Calculated properties

| formula | symmetry | functional | result |
|---|---|---|---|
| tetragonal EuIrSi3 | I4mm, tetragonal | DFT-r2SCAN | logarithmic derivative of the magnetic moment with respect to volume 0.01; bulk modulus 121 GPa |
| monoclinic Na3LiZr2S6 | C2/m, monoclinic | r²SCAN shifted to the HSE06 gap | refractive index extrapolated to infinite wavelength 2.43; ε∞ 5.92; n at 589 nm 2.65; birefringence Δn at long wavelengths 0.171; birefringence at a wavelength of 589 nm 0.257; direct-transition absorption onset at α = 1 × 10⁴ cm⁻¹ 3.09 eV |
| CaYZn3 | Cmcm | DFT-r2SCAN | spectral width of the hyperbolic regime 0.00 eV; average interband contribution to Im(ε) in the 800–2500 nm range 34 |
| rhombohedral Cs3K2CuP2 | R-3m, rhombohedral | r²SCAN+rVV10 | heat of formation -0.41 eV per atom |
| tetragonal SrNiPtSi2 | I-4m2, tetragonal | DFT-r2SCAN | first-neighbor distance r(Ni–Si) 2.40 Å; first-neighbor distance r(Pt–Si) 2.40 Å; first-neighbor distance r(Sr–Si) 3.23 Å |
| hexagonal HfTiAsP | P-6m2, hexagonal | DFT-r2SCAN | worst-axis ρ0λ 45.8 ×10⁻¹⁶ Ω m² |
| rhombohedral La2Mg16Sn | R3m, rhombohedral | DFT-r2SCAN | Mg–Mg nearest-neighbor distance 2.94 Å; first-neighbor distance r(Mg–Sn) 2.94 Å; first-neighbor distance r(La–Sn) 3.42 Å; first-neighbor distance r(La–Mg) 3.60 Å |
| monoclinic SrMgSi2O6 | C2/c, monoclinic | DFT-r2SCAN | computed direct band gap 5.10 eV |